Simulation summary

Within r²SCAN, orthorhombic CoMn₂TaO₆ (cobalt manganese tantalum oxide) in Ibca is found to have a formation energy of -2.2 eV/atom.